Relaxed structures from a DFT study of octafluorocyclobutane adsorbed on fluorinated rutile TiO2(110), with 5.2 terminal F and 5.2 bridging F per nm²

They can include metastable forms and reference structures, such as a clean host or a free molecule. Learned potentials proposed many of the starting structures, and made any amorphous part.

A slab (C4F20H12O72Ti36), relaxed in r2SCAN+rVV10 with the first 54 atoms held:
144
Lattice="10.9719 0 0 3.3121 10.4601 0 0 0 32" pbc="T T F"
H 0.694 0.504 5
H 3.074 2.247 5
H 5.455 3.991 5
H 7.835 5.734 5
H 10.216 7.477 5
H 12.597 9.221 5
H 6.2 1.511 5.433
O 2.484 1.582 5.391
O 4.865 3.325 5.391
H 8.581 3.255 5.433
H 10.962 4.998 5.433
O 7.245 5.068 5.391
H 2.371 6.741 5.433
O 9.626 6.812 5.391
H 4.751 8.485 5.433
O 12.007 8.555 5.391
H 7.132 10.228 5.433
O 3.415 10.299 5.391
O 6.676 0.872 6.001
O 9.057 2.615 6.001
O 11.438 4.358 6.001
O 2.846 6.102 6.001
O 5.227 7.845 6.001
O 7.608 9.588 6.001
Ti 0 0 7.27
Ti 5.486 0 7.27
O 9.032 0.152 7.27
O 4.321 1.591 7.27
Ti 2.381 1.743 7.27
Ti 7.867 1.743 7.27
O 11.413 1.895 7.27
O 6.701 3.335 7.27
Ti 4.761 3.487 7.27
Ti 10.247 3.487 7.27
O 2.821 3.639 7.27
O 9.082 5.078 7.27
Ti 1.656 5.23 7.27
Ti 7.142 5.23 7.27
O 5.202 5.382 7.27
O 11.463 6.821 7.27
Ti 4.037 6.973 7.27
Ti 9.523 6.973 7.27
O 7.583 7.125 7.27
O 2.871 8.565 7.27
Ti 6.417 8.717 7.27
Ti 11.903 8.717 7.27
O 9.963 8.869 7.27
O 5.252 10.308 7.27
O 6.676 0.872 8.538
O 9.057 2.615 8.538
O 11.438 4.358 8.538
O 2.846 6.102 8.538
O 5.227 7.845 8.538
O 7.608 9.588 8.538
O 2.405 1.735 9.28
O 4.785 3.478 9.28
O 7.167 5.221 9.28
O 9.547 6.965 9.279
O 11.928 8.708 9.28
O 3.336 10.452 9.28
O 8.618 0.722 10.53
Ti 6.677 0.853 10.498
O 4.76 0.997 10.545
O 10.999 2.465 10.53
Ti 9.057 2.597 10.499
O 7.14 2.741 10.543
O 2.409 4.21 10.53
Ti 11.44 4.338 10.498
O 9.521 4.484 10.543
O 4.79 5.953 10.53
Ti 2.846 6.085 10.498
O 11.902 6.228 10.543
O 7.17 7.696 10.53
Ti 5.229 7.826 10.499
O 3.312 7.972 10.544
O 9.55 9.439 10.53
Ti 7.609 9.57 10.501
O 5.692 9.715 10.544
Ti 1.157 0.824 10.573
Ti 3.539 2.569 10.571
Ti 5.919 4.313 10.575
Ti 8.3 6.055 10.572
Ti 10.68 7.798 10.573
Ti 13.06 9.542 10.574
O 2.396 1.735 11.822
O 4.779 3.476 11.821
O 7.156 5.223 11.821
O 9.538 6.963 11.82
O 11.917 8.709 11.821
O 3.329 10.449 11.821
O 6.693 0.851 12.522
O 9.073 2.595 12.519
O 11.458 4.34 12.518
O 2.868 6.086 12.518
O 5.252 7.829 12.523
O 7.626 9.569 12.525
Ti 7.933 1.659 13.713
Ti 10.314 3.402 13.707
Ti 1.724 5.146 13.709
Ti 4.104 6.889 13.71
Ti 6.484 8.631 13.721
Ti 8.867 10.375 13.716
O 9.028 0.161 13.776
O 4.355 1.548 13.813
O 11.405 1.904 13.763
O 6.738 3.291 13.799
O 2.825 3.656 13.764
O 9.118 5.031 13.787
O 5.204 5.395 13.777
O 11.506 6.78 13.787
O 7.587 7.138 13.795
O 2.911 8.524 13.799
O 9.96 8.874 13.79
O 5.292 10.269 13.816
Ti 2.438 1.674 13.897
Ti 4.819 3.416 13.904
Ti 7.203 5.156 13.904
Ti 9.585 6.897 13.902
Ti 11.965 8.643 13.903
Ti 3.37 10.391 13.904
F 6.7 0.855 15.02
F 9.078 2.596 15.017
F 11.458 4.339 15.014
F 2.867 6.083 15.017
F 5.242 7.823 15.02
F 7.629 9.571 15.018
F 2.329 1.828 15.642
F 10.949 0.031 15.655
F 4.749 3.519 15.655
F 7.143 5.232 15.657
F 9.563 6.932 15.656
F 11.906 8.726 15.656
F 4.587 0.989 17.137
F 5.737 9.865 17.11
F 7.309 7.739 17.162
F 9.469 9.321 17.205
C 4.433 0.246 18.238
C 6.477 9.772 18.22
C 7.409 8.504 18.253
C 8.678 9.438 18.276
F 4.519 1.014 19.324
F 7.27 7.758 19.349
F 5.702 9.9 19.298
F 9.399 9.333 19.393

A slab (C4F20H12O72Ti36), relaxed in r2SCAN+rVV10 with the first 54 atoms held:
144
Lattice="10.9719 0 0 3.3121 10.4601 0 0 0 32" pbc="T T F"
H 0.694 0.504 5
H 3.074 2.247 5
H 5.455 3.991 5
H 7.835 5.734 5
H 10.216 7.477 5
H 12.597 9.221 5
H 6.2 1.511 5.433
O 2.484 1.582 5.391
O 4.865 3.325 5.391
H 8.581 3.255 5.433
H 10.962 4.998 5.433
O 7.245 5.068 5.391
H 2.371 6.741 5.433
O 9.626 6.812 5.391
H 4.751 8.485 5.433
O 12.007 8.555 5.391
H 7.132 10.228 5.433
O 3.415 10.299 5.391
O 6.676 0.872 6.001
O 9.057 2.615 6.001
O 11.438 4.358 6.001
O 2.846 6.102 6.001
O 5.227 7.845 6.001
O 7.608 9.588 6.001
Ti 0 0 7.27
Ti 5.486 0 7.27
O 9.032 0.152 7.27
O 4.321 1.591 7.27
Ti 2.381 1.743 7.27
Ti 7.867 1.743 7.27
O 11.413 1.895 7.27
O 6.701 3.335 7.27
Ti 4.761 3.487 7.27
Ti 10.247 3.487 7.27
O 2.821 3.639 7.27
O 9.082 5.078 7.27
Ti 1.656 5.23 7.27
Ti 7.142 5.23 7.27
O 5.202 5.382 7.27
O 11.463 6.821 7.27
Ti 4.037 6.973 7.27
Ti 9.523 6.973 7.27
O 7.583 7.125 7.27
O 2.871 8.565 7.27
Ti 6.417 8.717 7.27
Ti 11.903 8.717 7.27
O 9.963 8.869 7.27
O 5.252 10.308 7.27
O 6.676 0.872 8.538
O 9.057 2.615 8.538
O 11.438 4.358 8.538
O 2.846 6.102 8.538
O 5.227 7.845 8.538
O 7.608 9.588 8.538
O 2.406 1.734 9.28
O 4.786 3.478 9.28
O 7.167 5.221 9.28
O 9.547 6.965 9.28
O 11.928 8.708 9.28
O 3.336 10.452 9.28
O 8.619 0.722 10.529
Ti 6.678 0.853 10.496
O 4.76 0.997 10.544
O 11 2.466 10.53
Ti 9.06 2.597 10.498
O 7.141 2.741 10.544
O 2.409 4.21 10.53
Ti 11.441 4.34 10.496
O 9.522 4.484 10.544
O 4.79 5.953 10.53
Ti 2.849 6.084 10.499
O 11.903 6.228 10.543
O 7.17 7.696 10.53
Ti 5.23 7.826 10.498
O 3.312 7.971 10.544
O 9.551 9.439 10.53
Ti 7.61 9.57 10.498
O 5.692 9.714 10.544
Ti 1.159 0.825 10.574
Ti 3.539 2.569 10.573
Ti 5.92 4.311 10.574
Ti 8.301 6.056 10.573
Ti 10.682 7.799 10.574
Ti 13.062 9.543 10.573
O 2.396 1.735 11.821
O 4.778 3.476 11.821
O 7.158 5.221 11.822
O 9.539 6.963 11.822
O 11.919 8.709 11.822
O 3.328 10.451 11.821
O 6.696 0.851 12.519
O 9.077 2.596 12.519
O 11.46 4.341 12.519
O 2.867 6.084 12.521
O 5.247 7.826 12.521
O 7.627 9.569 12.521
Ti 7.931 1.657 13.706
Ti 10.318 3.406 13.705
Ti 1.727 5.146 13.714
Ti 4.105 6.889 13.713
Ti 6.484 8.632 13.713
Ti 8.864 10.374 13.714
O 9.033 0.164 13.781
O 4.359 1.549 13.8
O 11.411 1.906 13.779
O 6.742 3.292 13.802
O 2.823 3.651 13.778
O 9.121 5.035 13.803
O 5.2 5.392 13.776
O 11.502 6.78 13.801
O 7.584 7.138 13.777
O 2.91 8.522 13.8
O 9.963 8.88 13.779
O 5.292 10.267 13.799
Ti 2.439 1.671 13.904
Ti 4.822 3.413 13.905
Ti 7.202 5.158 13.904
Ti 9.583 6.901 13.905
Ti 11.964 8.645 13.905
Ti 3.371 10.389 13.906
F 6.693 0.853 15.015
F 9.078 2.597 15.01
F 11.463 4.34 15.015
F 2.868 6.083 15.021
F 5.248 7.826 15.02
F 7.628 9.57 15.021
F 0.006 0.009 15.657
F 2.373 1.764 15.656
F 4.758 3.504 15.656
F 7.123 5.264 15.653
F 9.517 6.992 15.657
F 11.898 8.737 15.656
F 9.469 4.297 17.149
F 8.633 0.98 17.199
F 7.312 2.725 17.305
F 10.786 2.557 17.356
C 8.426 2.16 17.788
C 9.66 3.139 17.787
C 8.467 2.122 19.36
C 9.576 3.237 19.354
F 8.915 0.953 19.831
F 9.117 4.422 19.768
F 7.329 2.458 19.964
F 10.698 2.924 20

A slab (C4F20H12O72Ti36), relaxed in r2SCAN+rVV10 with the first 54 atoms held:
144
Lattice="10.9719 0 0 3.3121 10.4601 0 0 0 32" pbc="T T F"
H 0.694 0.504 5
H 3.074 2.247 5
H 5.455 3.991 5
H 7.835 5.734 5
H 10.216 7.477 5
H 12.597 9.221 5
H 6.2 1.511 5.433
O 2.484 1.582 5.391
O 4.865 3.325 5.391
H 8.581 3.255 5.433
H 10.962 4.998 5.433
O 7.245 5.068 5.391
H 2.371 6.741 5.433
O 9.626 6.812 5.391
H 4.751 8.485 5.433
O 12.007 8.555 5.391
H 7.132 10.228 5.433
O 3.415 10.299 5.391
O 6.676 0.872 6.001
O 9.057 2.615 6.001
O 11.438 4.358 6.001
O 2.846 6.102 6.001
O 5.227 7.845 6.001
O 7.608 9.588 6.001
Ti 0 0 7.27
Ti 5.486 0 7.27
O 9.032 0.152 7.27
O 4.321 1.591 7.27
Ti 2.381 1.743 7.27
Ti 7.867 1.743 7.27
O 11.413 1.895 7.27
O 6.701 3.335 7.27
Ti 4.761 3.487 7.27
Ti 10.247 3.487 7.27
O 2.821 3.639 7.27
O 9.082 5.078 7.27
Ti 1.656 5.23 7.27
Ti 7.142 5.23 7.27
O 5.202 5.382 7.27
O 11.463 6.821 7.27
Ti 4.037 6.973 7.27
Ti 9.523 6.973 7.27
O 7.583 7.125 7.27
O 2.871 8.565 7.27
Ti 6.417 8.717 7.27
Ti 11.903 8.717 7.27
O 9.963 8.869 7.27
O 5.252 10.308 7.27
O 6.676 0.872 8.538
O 9.057 2.615 8.538
O 11.438 4.358 8.538
O 2.846 6.102 8.538
O 5.227 7.845 8.538
O 7.608 9.588 8.538
O 2.405 1.735 9.28
O 4.786 3.478 9.28
O 7.166 5.221 9.28
O 9.547 6.965 9.28
O 11.927 8.708 9.28
O 3.337 10.451 9.28
O 8.619 0.723 10.53
Ti 6.677 0.853 10.498
O 4.76 0.997 10.544
O 11 2.466 10.53
Ti 9.059 2.596 10.497
O 7.141 2.741 10.544
O 2.409 4.209 10.53
Ti 11.439 4.339 10.499
O 9.522 4.484 10.543
O 4.789 5.952 10.53
Ti 2.847 6.082 10.498
O 11.902 6.228 10.544
O 7.169 7.696 10.53
Ti 5.228 7.826 10.499
O 3.311 7.971 10.544
O 9.55 9.439 10.53
Ti 7.609 9.568 10.496
O 5.692 9.714 10.544
Ti 1.156 0.824 10.573
Ti 3.537 2.567 10.574
Ti 5.918 4.31 10.573
Ti 8.298 6.053 10.574
Ti 10.679 7.797 10.574
Ti 13.059 9.54 10.574
O 2.397 1.733 11.822
O 4.777 3.478 11.822
O 7.158 5.22 11.822
O 9.537 6.965 11.822
O 11.919 8.707 11.822
O 3.327 10.452 11.822
O 6.696 0.853 12.519
O 9.079 2.598 12.52
O 11.457 4.341 12.521
O 2.866 6.083 12.522
O 5.246 7.826 12.521
O 7.626 9.568 12.519
Ti 7.937 1.662 13.706
Ti 10.317 3.403 13.715
Ti 1.724 5.145 13.712
Ti 4.103 6.888 13.713
Ti 6.483 8.63 13.714
Ti 8.861 10.373 13.706
O 9.03 0.163 13.78
O 4.361 1.549 13.803
O 11.414 1.907 13.779
O 6.739 3.291 13.803
O 2.819 3.649 13.776
O 9.121 5.036 13.802
O 5.203 5.395 13.777
O 11.5 6.779 13.8
O 7.582 7.136 13.779
O 2.911 8.523 13.8
O 9.964 8.881 13.781
O 5.29 10.265 13.801
Ti 2.44 1.67 13.905
Ti 4.82 3.414 13.904
Ti 7.201 5.157 13.906
Ti 9.582 6.901 13.905
Ti 11.961 8.645 13.906
Ti 3.37 10.387 13.904
F 6.697 0.854 15.01
F 9.081 2.596 15.016
F 11.459 4.34 15.021
F 2.867 6.083 15.02
F 5.247 7.826 15.021
F 7.623 9.569 15.015
F 10.964 0.021 15.656
F 2.377 1.762 15.657
F 4.741 3.521 15.653
F 7.136 5.248 15.657
F 9.516 6.995 15.657
F 11.908 8.726 15.658
F 7.078 2.549 17.161
F 9.551 9.69 17.201
F 4.921 0.979 17.285
F 8.39 0.805 17.357
C 6.027 0.413 17.784
C 7.266 1.386 17.791
C 6.051 0.379 19.355
C 7.18 1.475 19.359
F 6.744 2.665 19.784
F 9.781 9.664 19.838
F 4.911 0.742 19.943
F 8.295 1.133 20.004

A slab (C4F20H12O72Ti36), relaxed in r2SCAN+rVV10 with the first 54 atoms held:
144
Lattice="10.9719 0 0 3.3121 10.4601 0 0 0 32" pbc="T T F"
H 0.694 0.504 5
H 3.074 2.247 5
H 5.455 3.991 5
H 7.835 5.734 5
H 10.216 7.477 5
H 12.597 9.221 5
H 6.2 1.511 5.433
O 2.484 1.582 5.391
O 4.865 3.325 5.391
H 8.581 3.255 5.433
H 10.962 4.998 5.433
O 7.245 5.068 5.391
H 2.371 6.741 5.433
O 9.626 6.812 5.391
H 4.751 8.485 5.433
O 12.007 8.555 5.391
H 7.132 10.228 5.433
O 3.415 10.299 5.391
O 6.676 0.872 6.001
O 9.057 2.615 6.001
O 11.438 4.358 6.001
O 2.846 6.102 6.001
O 5.227 7.845 6.001
O 7.608 9.588 6.001
Ti 0 0 7.27
Ti 5.486 0 7.27
O 9.032 0.152 7.27
O 4.321 1.591 7.27
Ti 2.381 1.743 7.27
Ti 7.867 1.743 7.27
O 11.413 1.895 7.27
O 6.701 3.335 7.27
Ti 4.761 3.487 7.27
Ti 10.247 3.487 7.27
O 2.821 3.639 7.27
O 9.082 5.078 7.27
Ti 1.656 5.23 7.27
Ti 7.142 5.23 7.27
O 5.202 5.382 7.27
O 11.463 6.821 7.27
Ti 4.037 6.973 7.27
Ti 9.523 6.973 7.27
O 7.583 7.125 7.27
O 2.871 8.565 7.27
Ti 6.417 8.717 7.27
Ti 11.903 8.717 7.27
O 9.963 8.869 7.27
O 5.252 10.308 7.27
O 6.676 0.872 8.538
O 9.057 2.615 8.538
O 11.438 4.358 8.538
O 2.846 6.102 8.538
O 5.227 7.845 8.538
O 7.608 9.588 8.538
O 2.405 1.734 9.279
O 4.785 3.478 9.28
O 7.168 5.221 9.28
O 9.547 6.965 9.28
O 11.927 8.707 9.28
O 3.336 10.452 9.279
O 8.618 0.722 10.529
Ti 6.678 0.853 10.497
O 4.76 0.998 10.544
O 10.999 2.466 10.53
Ti 9.059 2.595 10.499
O 7.14 2.741 10.543
O 2.409 4.21 10.53
Ti 11.439 4.339 10.497
O 9.521 4.484 10.544
O 4.79 5.954 10.529
Ti 2.849 6.082 10.499
O 11.903 6.229 10.544
O 7.17 7.697 10.531
Ti 5.228 7.826 10.498
O 3.311 7.972 10.543
O 9.55 9.44 10.531
Ti 7.61 9.568 10.499
O 5.692 9.715 10.544
Ti 1.157 0.825 10.572
Ti 3.539 2.57 10.57
Ti 5.918 4.312 10.577
Ti 8.298 6.054 10.572
Ti 10.683 7.8 10.569
Ti 13.061 9.543 10.577
O 2.392 1.74 11.818
O 4.776 3.479 11.821
O 7.152 5.228 11.821
O 9.537 6.966 11.821
O 11.914 8.716 11.821
O 3.326 10.451 11.821
O 6.691 0.858 12.523
O 9.068 2.596 12.52
O 11.454 4.345 12.517
O 2.869 6.091 12.52
O 5.244 7.833 12.523
O 7.624 9.575 12.523
Ti 5.452 0.06 13.712
Ti 7.832 1.799 13.718
Ti 10.211 3.542 13.706
Ti 12.593 5.287 13.706
Ti 4.001 7.028 13.718
Ti 6.378 8.771 13.712
O 9.027 0.167 13.81
O 4.349 1.553 13.782
O 11.401 1.909 13.79
O 6.735 3.297 13.776
O 2.821 3.661 13.791
O 9.11 5.032 13.754
O 5.199 5.399 13.81
O 11.508 6.789 13.754
O 7.583 7.143 13.817
O 2.907 8.529 13.776
O 9.956 8.881 13.817
O 5.291 10.276 13.781
Ti 10.944 0.046 13.907
Ti 2.35 1.793 13.895
Ti 4.733 3.533 13.907
Ti 7.118 5.273 13.908
Ti 9.498 7.016 13.889
Ti 11.877 8.759 13.909
F 6.686 0.865 15.022
F 9.07 2.611 15.019
F 11.447 4.354 15.012
F 2.855 6.095 15.019
F 5.238 7.841 15.022
F 7.618 9.584 15.017
F 2.377 1.756 15.648
F 9.624 6.847 15.632
F 4.799 3.439 15.658
F 7.195 5.175 15.658
F 11.95 8.659 15.659
F 3.359 10.416 15.658
F 4.492 0.783 17.224
F 7.481 7.853 17.159
F 9.311 9.057 17.338
F 5.979 10.032 17.411
C 8.068 8.869 17.797
C 7.236 10.202 17.837
C 8 8.786 19.365
C 7.353 10.22 19.405
F 4.894 0.693 19.841
F 7.16 7.835 19.788
F 9.175 8.673 19.981
F 6.198 10.306 20.062
